Calculations on intermetallic TaCo3 (P6_3/mmc) with r2SCAN yield a density of states within about 0.2 eV of the Fermi level of 0.802 states/eV per atom, a shear modulus (Hill average) of 140.4 GPa, a Young's modulus (Hill average) of 359.8 GPa, an elastic constant C11 of 466.4 GPa, an elastic constant C12 of 194.0 GPa and an elastic constant C13 of 155.8 GPa.
With HSE06, we obtain for the rubidium silver gold selenide RbAg2AuSe2 (C2/m) a calculated smallest direct gap of 2.847 eV and a hole mass (harmonic mean over directions) of 0.585 m_e.
Calculations on HfCo8 (I4/mmm) (spins alternating (001) planes) with PBEsol yield a calculated band gap of 0.00 eV.
With BEEF-vdW, we obtain for Zn2GeSiAs4 (P1) (remark: doubtful: it includes the strain energy of another functional's geometry) an energy of formation of -0.11 eV per atom.
With HSE06, we obtain for La2ScAlSe6 (Fm-3m) a calculated smallest direct gap of 1.253 eV.
With r2SCAN+rVV10, we obtain for the tin telluride SnTe2 (P6_3mc) (-3% biaxial (0001) strain at constant perpendicular cell length) an energy relative to the unstrained cell of 20.28 meV/atom and a mean in-plane stress, positive in tension of -3.525 GPa.
With PBEsol, we obtain for intermetallic Nb2Ni (Fmmm) (Fmm2 configuration) a volume of 15.1 Å³ per atom.
Calculations on intermetallic ZrTiTa12W2 (Fm-3) (under uniaxial strain of +3% in the [110] direction) with EAM (force field) yield a volume of 18.7 Å³ per atom.